Computed values

inward diffusion of O at the Mo/Si-terminated tetragonal MoSi2(110) surface, 1.9 O atoms/nm², from its most stable site on the surface to that up to 2.15 Å deep by RPBE + harmonic transition-state theory on rescaled rev-vdW-DF2 geometries and vibrations (remark: not checked against measurements) -> log10 of the rate coefficient in 1/s at 200 °C -13.1, log10 of the rate coefficient in 1/s at 300 °C -8.4, log10 of the rate coefficient in 1/s at 400 °C -5.2
outward O diffusion at the C49-TiSi$_2$(021) surface with Si termination, axes a < c < b, 1.2 O atoms/nm², from its most stable site up to 2.37 Å deep to that on the surface by BEEF-vdW + harmonic transition-state theory on rescaled rev-vdW-DF2 geometries and vibrations (remark: not checked against measurements; the real surface would probably be partly covered by its own adatoms; metastable, as a structure with a displaced host atom lies lower; the saddle leads to a state with a displaced host atom) -> log10 of the rate coefficient in 1/s at 200 °C 9.6, log10 of the rate coefficient in 1/s at 300 °C 10.2, log10 of the rate coefficient in 1/s at 400 °C 10.6
outward H diffusion at the (111) facet of ferromagnetic Ni, Γ_H = 10.5 nm⁻² (5 atoms per cell), only the most weakly bound adatom moves, most stable site 2.15–4.3 Å deep → most stable site 0–2.15 Å deep, over-the-barrier only (no tunneling) by BEEF-vdW + harmonic transition-state theory on rescaled rev-vdW-DF2 geometries and vibrations (remark: not checked against measurements) -> log10 of the rate coefficient in 1/s at 200 °C 7.8, log10 of the rate coefficient in 1/s at 300 °C 8.8, log10 of the rate coefficient in 1/s at 400 °C 9.4
outward hopping of O atoms at the stepped (211) facet of Rh, θ_O = 5.6 nm⁻² (4 atoms/cell), least-bound atom, IS: lowest minimum at depth 2.15–4.3 Å, FS: lowest subsurface minimum at depth ≤ 2.15 Å, rest of the adlayer still adsorbed by BEEF-vdW + harmonic transition-state theory on rescaled rev-vdW-DF2 geometries and vibrations (remark: not checked against measurements) -> log10 of the rate coefficient in 1/s at 200 °C 2.7, log10 of the rate coefficient in 1/s at 300 °C 4.6, log10 of the rate coefficient in 1/s at 400 °C 5.8
F out-diffusion at the Si-terminated tetragonal WSi$_2$(112) surface, adsorbate density 4.8 F nm⁻² (4/cell), subsurface-to-surface path of the weakest-bound atom between its lowest-energy sites, initial depth up to 2.15 Å, remaining adsorbates on the surface by rev-vdW-DF2 + harmonic transition-state theory (remark: not checked against measurements; a host atom moved far off its site; the saddle leads to a state with another adatom moved) -> log10 of the rate coefficient in 1/s at 200 °C 2.3, log10 of the rate coefficient in 1/s at 300 °C 4.2, log10 of the rate coefficient in 1/s at 400 °C 5.5